{"compound": "methylated amorphous SiO2 (a model of SiOCH), with 2.8 Si-CH3 and 1.4 OH per nm²", "system": "reaction O-H* + NiCp2 → O-Ni(C5H5)* + CpH (NiCp2 = bis(cyclopentadienyl)nickel) at a full inhibitor layer of (dimethylamino)trimethylsilane (bound by SiMe3(NMe2) + H* → SiC3H9* + C2H7N; 0.7 per nm²), 1.45 nm² cell, gas at 10 Pa", "method": "transition-state theory on optB88-vdW//r2SCAN+rVV10", "remark": "not checked against measurements; one patch of a glass that a learned potential made; the slab may have a lower form; with estimated vibrations", "Arrhenius activation energy of the reaction from the adsorbed state at 250 °C [eV]": 1.10, "base-10 logarithm of the unimolecular rate constant from the adsorbed state in s⁻¹ at 250 °C": 1.2, "log10(k_rev/s⁻¹) at 250 °C": 6.2, "Arrhenius activation energy for desorption of the gaseous product at 250 °C [eV]": 0.82, "decadic logarithm of the rate constant for release of the gaseous product from the surface in s⁻¹ at 250 °C": 8.9, "log10 of the reaction probability per impingement at T = 250 °C": -8.8}
{"compound": "amorphous TiO2 with 4.1 OH per nm², functionalized through O-H* + Mo(cht)(CO)3 → O-Mo(CO)3(cht·H)*, cht = cycloheptatriene", "system": "reaction Mo(CO)3(cht·H)* + H2 → Mo(CO)2(cht·H)(H2)* + CO, 1.46 nm² slab cell, gas phase at 10 Pa", "method": "transition-state theory on HSE06-D3(BJ)//r2SCAN+rVV10", "remark": "not checked against measurements; a lower path may exist; one patch of a glass that a learned potential made; the ligand could probably leave far faster unaided", "Arrhenius activation energy of the reaction from the adsorbed state at 250 °C [eV]": 0.88, "base-10 logarithm of the unimolecular rate constant from the adsorbed state in s⁻¹ at 250 °C": 8.8, "log10 of the reaction probability per impingement at T = 250 °C": -8.5}